- H_i in the interfacial region of GeO2 on Ge(001), host a-GeO2, depth from interface 1: 1.7 Å, bonded neighbors: 1 O at q = +1, 1 H at q = -1: r²SCAN (remark: one site in one model; one charge is only metastable; the H stays a proton, with its electrons on the stack's own atoms; the same calculation in HSE06 missed its lab check) transition level above valence band of Ge (+1/0) 0.45 eV
- Al2O3/Ge(001) interface with a nearby oxygen vacancy, Ge(001)/a-Al2O3, lower interface (#2), 3.4 Å into the Al2O3, bonded to 3 Al: HISS (remark: one site in one model; one charge is only metastable; a nearby site is lower; a lower state of another sort isn't counted; includes a wider rearrangement of the stack; not converged with the cell's size; the same calculation in HSE06 missed its lab check) transition level above valence band of Ge (+1/0) 1.03 eV